DFT results

We ran PBEsol on spinel Sn3N4 in Fd-3m and found that its calculated bandgap is 0.5 eV. In experiments on Sn3N4 (Fd-3m), the band gap is 1.6 eV (γ, spinel, direct, approximate). We ran r2SCAN-L on Al1 B1 Bi2 Ca2 O8 in Cm (remark: doubtful: it includes the strain energy of another functional's geometry) and found that its energy relative to the composition-weighted average of CaBiBO<sub>4</sub> and CaBiAlO<sub>4</sub> in their C2/m forms is 14.77 meV/atom. We ran PBEsol on NaTaO2 in P63/mmc and found that its lowest Γ-point phonon frequency excluding acoustic modes (imaginary reported as negative) is 57.67 cm-1, its mean electronic dielectric constant ε<sub>∞</sub> is 7.388 and its mean long-wavelength refractive index is 2.718. When Ca3Ga2O6 in I4/mmm (at 6 GPa) is calculated with PBEsol, the lowest Γ-point phonon frequency excluding acoustic modes (imaginary reported as negative) is 89.35 cm-1, the mean electronic dielectric constant ε<sub>∞</sub> is 4.070, the mean long-wavelength refractive index is 2.017 and the optical anisotropy Δn (n<sub>e</sub> − n<sub>o</sub>) is -0.043. When Ag1 Ga1 H1 P1 in P3m1 is calculated with LDA, the formation enthalpy is 0.1 eV/atom. When Cd4 Mg1 Se2 Te3 in R3m is calculated with HSE06, the calculated minimum vertical band gap is 1.200 eV. We ran HSE06 on Hf2ZrGa3 in Cmmm (remark: without LO-TO splitting) and found that its highest phonon wavenumber at q = 0 (without LO–TO splitting) is 220 cm-1. We ran r2SCAN on C1 Hf1 S1 V1 in P-6m2 and found that its mass per unit volume is 8.692 g/cm³, its mean nearest-neighbor separation is 2.265 Å, its unit cell dimension a is 3.276 Å, its unit-cell edge length c is 11.24 Å and its mean distance between the vanadium site and the 3 closest atoms is 2.135 Å. We ran r2SCAN+rVV10+SOC on orthorhombic cesium lead bromide ([001] axis strained by +1.6%, remaining dimensions unchanged) and found that its calculated minimum vertical band gap is 2.854 eV. We ran rMS-RPBEl on O5 P1 Ta1 in P4/nmm (remark: doubtful: it includes the strain energy of another functional's geometry) and found that its formation enthalpy is -2.4 eV/atom. We ran HSE06 on Mg2 S1 Se4 Zn3 in R3m and found that its lowest Γ-point phonon frequency excluding acoustic modes (imaginary reported as negative) is 37.51 cm-1. When Ag1 Ba2 Sb1 in Fm-3m (keeping the Ca<sub>2</sub>AgSb lattice) is calculated with rMGGAC (remark: doubtful: the gap is so narrow that the bands may be crossed or inverted), the calculated bandgap is 0.0 eV.